Simulation summary

Pd12Sc3Sb (#123), neutral Sc monovacancy (V_{Sc}) (site 1 of 2), 32-atom cell, from the pure elements
functional: r2SCAN meta-GGA
ΔE_f: 5.1 eV